Relaxed structures from a DFT study of the etch step *GaCl2 + *O + HCl(g) → *GaCl2-Cl + *O-H (HCl splitting its H-Cl bond; once the site has reacted with 2 HCl) on bare amorphous InGaZnO4

They can include metastable forms and reference structures, such as a clean host or a free molecule. Learned potentials proposed many of the starting structures, and made any amorphous part.

A slab (ClGa12H7In12O51Zn12), relaxed in r2SCAN+rVV10 with the first 49 atoms held:
95
Lattice="10.829 0 0 0.3179 10.7511 0 0 0 25" pbc="T T F"
H 6.159 1.301 6.038
H 9.985 6.903 6
O 6.706 1.677 6.732
H 1.831 8.44 6.737
O 10.09 6.826 6.95
O 8.868 9.608 7.05
H 6.772 5.285 7.134
O 2.513 8.651 7.381
H 3.297 10.146 7.561
Zn 3.717 7.121 7.902
Zn 6.086 3.032 8.03
O 6.423 4.947 7.963
O 2.601 5.678 8.016
In 7.698 0.346 8.124
Zn 0.766 6.134 8.088
Ga 9.493 8.29 8.071
O 3.888 10.652 8.162
O 5.386 7.717 8.442
O 4.489 2.702 9.114
O 0.259 7.92 9.051
O 1.716 3.176 9.243
Zn 1.709 9.127 9.236
Ga 4.83 9.322 9.173
O 7.258 2.042 9.269
In 2.622 1.39 9.402
H 9.552 5.044 9.396
O 10.501 5.272 9.447
O 6.345 10.305 9.376
O 8.415 7.617 9.45
In 3.377 4.463 9.578
In 6.727 6.307 9.645
O 9.246 10.389 9.787
O 0.994 0.127 9.881
O 3.435 8.629 10.243
In 5.629 1.426 10.6
O 8.09 4.944 10.619
O 4.987 5.459 10.582
Ga 10.218 0.599 10.681
O 9.913 2.411 10.734
Zn 8.079 2.971 10.749
In 10.23 7.105 10.838
In 7.68 9.351 10.783
In 0.573 3.853 10.89
O 3.678 0.929 11.12
O 2.184 5.177 11.183
Zn 4.381 7.154 11.381
O 6.287 7.765 11.385
O 6.467 2.804 11.964
Zn 2.419 8.977 11.968
O 0.57 8.475 11.917
O 6.603 0.099 11.966
O 10.421 5.55 12.2
Zn 5.716 4.576 12.296
O 1.522 2.488 12.402
Ga 8.69 5.012 12.433
O 8.755 8.318 12.384
O 10.004 0.331 12.538
Ga 2.92 1.27 12.796
O 3.189 7.304 12.896
Ga 10.23 9.305 13.059
In 2.384 5.362 13.224
O 7.166 5.715 13.175
Ga 7.077 7.564 13.188
O 8.999 3.39 13.252
O 2.81 10.278 13.282
In 6.398 1.255 13.603
In 10.697 2.098 13.634
O 4.291 4.6 13.612
O 4.346 1.709 13.882
O 5.68 8.579 14.009
Zn 3.821 8.498 14.329
O 1.218 4.619 14.756
O 6.536 2.931 14.909
Ga 4.698 3.304 14.859
O 10.644 9.553 14.86
O 1.396 1.505 15.015
Ga 8.283 3.356 15.009
O 7.919 7.822 15.014
Zn 1.876 10.423 15.036
O 7.493 10.713 15.081
Zn 9.023 0.12 15.375
O 9.42 1.943 15.363
Ga 6.673 9.138 15.465
O 8.922 4.906 15.703
O 2.476 8.738 15.653
Zn 0.813 8.021 15.811
Ga 10.774 5.005 16.106
In 1.977 3.053 16.27
Ga 8.551 6.663 16.278
O 3.921 3.336 16.447
O 10.445 6.807 16.394
O 0.506 3.86 17.345
Cl 5.533 9.111 17.277
O 7.824 6.747 17.889
H 7.002 7.246 17.937

A slab (ClGa12H7In12O51Zn12), relaxed in r2SCAN+rVV10 with the first 49 atoms held:
95
Lattice="10.829 0 0 0.3179 10.7511 0 0 0 25" pbc="T T F"
H 6.159 1.301 6.038
H 9.985 6.903 6
O 6.706 1.677 6.732
H 1.831 8.44 6.737
O 10.09 6.826 6.95
O 8.868 9.608 7.05
H 6.772 5.285 7.134
O 2.513 8.651 7.381
H 3.297 10.146 7.561
Zn 3.717 7.121 7.902
Zn 6.086 3.032 8.03
O 6.423 4.947 7.963
O 2.601 5.678 8.016
In 7.698 0.346 8.124
Zn 0.766 6.134 8.088
Ga 9.493 8.29 8.071
O 3.888 10.652 8.162
O 5.386 7.717 8.442
O 4.489 2.702 9.114
O 0.259 7.92 9.051
O 1.716 3.176 9.243
Zn 1.709 9.127 9.236
Ga 4.83 9.322 9.173
O 7.258 2.042 9.269
In 2.622 1.39 9.402
H 9.552 5.044 9.396
O 10.501 5.272 9.447
O 6.345 10.305 9.376
O 8.415 7.617 9.45
In 3.377 4.463 9.578
In 6.727 6.307 9.645
O 9.246 10.389 9.787
O 0.994 0.127 9.881
O 3.435 8.629 10.243
In 5.629 1.426 10.6
O 8.09 4.944 10.619
O 4.987 5.459 10.582
Ga 10.218 0.599 10.681
O 9.913 2.411 10.734
Zn 8.079 2.971 10.749
In 10.23 7.105 10.838
In 7.68 9.351 10.783
In 0.573 3.853 10.89
O 3.678 0.929 11.12
O 2.184 5.177 11.183
Zn 4.381 7.154 11.381
O 6.287 7.765 11.385
O 6.467 2.804 11.964
Zn 2.419 8.977 11.968
O 0.569 8.478 11.913
O 6.6 0.099 11.962
O 10.423 5.551 12.201
Zn 5.717 4.577 12.299
O 1.521 2.493 12.41
Ga 8.69 5.015 12.43
O 8.755 8.315 12.383
O 10.002 0.334 12.538
Ga 2.917 1.27 12.792
O 3.185 7.302 12.895
Ga 10.228 9.307 13.055
In 2.382 5.361 13.224
O 7.172 5.717 13.182
Ga 7.074 7.57 13.191
O 9.007 3.399 13.26
O 2.799 10.284 13.278
In 6.385 1.242 13.606
In 10.698 2.092 13.639
O 4.29 4.601 13.612
O 4.338 1.713 13.882
O 5.677 8.571 14.002
Zn 3.827 8.478 14.344
O 1.209 4.609 14.755
O 6.53 2.925 14.911
Ga 4.695 3.305 14.859
O 10.636 9.547 14.855
O 1.386 1.497 15.033
Ga 8.277 3.346 15.003
O 7.904 7.834 15.018
Zn 1.895 10.417 15.044
O 7.5 10.693 15.055
Zn 9.017 0.115 15.367
O 9.417 1.939 15.366
Ga 6.641 9.139 15.484
O 2.458 8.716 15.638
O 8.906 4.882 15.748
Zn 0.79 8.016 15.786
Ga 10.772 4.995 16.104
Ga 8.546 6.66 16.245
In 1.976 3.048 16.273
O 3.918 3.345 16.449
O 10.436 6.796 16.396
Cl 5.341 9.344 17.157
O 0.512 3.868 17.358
O 7.632 6.969 17.735
H 7.896 6.439 18.492

A slab (ClGa12H7In12O51Zn12), relaxed in r2SCAN+rVV10 with the first 49 atoms held:
95
Lattice="10.829 0 0 0.3179 10.7511 0 0 0 25" pbc="T T F"
H 6.159 1.301 6.038
H 9.985 6.903 6
O 6.706 1.677 6.732
H 1.831 8.44 6.737
O 10.09 6.826 6.95
O 8.868 9.608 7.05
H 6.772 5.285 7.134
O 2.513 8.651 7.381
H 3.297 10.146 7.561
Zn 3.717 7.121 7.902
Zn 6.086 3.032 8.03
O 6.423 4.947 7.963
O 2.601 5.678 8.016
In 7.698 0.346 8.124
Zn 0.766 6.134 8.088
Ga 9.493 8.29 8.071
O 3.888 10.652 8.162
O 5.386 7.717 8.442
O 4.489 2.702 9.114
O 0.259 7.92 9.051
O 1.716 3.176 9.243
Zn 1.709 9.127 9.236
Ga 4.83 9.322 9.173
O 7.258 2.042 9.269
In 2.622 1.39 9.402
H 9.552 5.044 9.396
O 10.501 5.272 9.447
O 6.345 10.305 9.376
O 8.415 7.617 9.45
In 3.377 4.463 9.578
In 6.727 6.307 9.645
O 9.246 10.389 9.787
O 0.994 0.127 9.881
O 3.435 8.629 10.243
In 5.629 1.426 10.6
O 8.09 4.944 10.619
O 4.987 5.459 10.582
Ga 10.218 0.599 10.681
O 9.913 2.411 10.734
Zn 8.079 2.971 10.749
In 10.23 7.105 10.838
In 7.68 9.351 10.783
In 0.573 3.853 10.89
O 3.678 0.929 11.12
O 2.184 5.177 11.183
Zn 4.381 7.154 11.381
O 6.287 7.765 11.385
O 6.467 2.804 11.964
Zn 2.419 8.977 11.968
O 0.57 8.475 11.917
O 6.601 0.098 11.966
O 10.422 5.549 12.2
Zn 5.716 4.576 12.296
O 1.523 2.49 12.404
Ga 8.69 5.011 12.434
O 8.755 8.318 12.384
O 10.005 0.33 12.538
Ga 2.92 1.27 12.796
O 3.188 7.304 12.896
Ga 10.231 9.304 13.059
O 8.999 3.386 13.25
In 2.385 5.361 13.223
O 7.167 5.715 13.176
Ga 7.077 7.564 13.188
O 2.808 10.279 13.282
In 6.397 1.255 13.602
In 10.697 2.095 13.635
O 4.292 4.6 13.611
O 4.346 1.71 13.883
O 5.678 8.574 14.012
Zn 3.818 8.492 14.333
O 1.221 4.627 14.761
O 6.537 2.931 14.91
Ga 4.7 3.305 14.86
O 10.643 9.553 14.86
O 1.396 1.506 15.017
Ga 8.285 3.353 15.007
O 7.922 7.825 15.015
Zn 1.88 10.424 15.039
O 7.492 10.713 15.078
Zn 9.021 0.12 15.374
O 9.421 1.941 15.364
Ga 6.672 9.138 15.464
O 8.929 4.905 15.691
O 2.471 8.735 15.654
Zn 0.804 8.023 15.814
Ga 10.776 5.011 16.109
In 1.978 3.057 16.271
Ga 8.54 6.654 16.274
O 3.922 3.34 16.449
O 10.436 6.811 16.404
O 0.506 3.863 17.347
Cl 5.544 9.118 17.284
O 7.768 6.678 17.865
H 6.986 7.236 17.927
